Substitutional Mn in diamond (C) (charge +1, 2 unpaired electrons) was studied in DFT-PBEsol (remark: from a small supercell, whose images affect the defect strongly), where its interatomic separation r(Mn-C) for the 4 C atoms closest to Mn equals 1.76 angstrom and its force constant k of the Mn–C stretch (4 nearest C atoms) equals 26.5 eV/Å². Within DFT-HSE06, Mn on Si's site in 3C-SiC [F-43m] (charge +1, 2 unpaired electrons) (remark: from a small supercell, whose images affect the defect strongly) is found to have an interatomic separation r(Mn-C) for the 4 C atoms closest to Mn of 1.91 angstrom and a force constant k of the Mn–C stretch (4 nearest C atoms) of 9.2 eV/Å².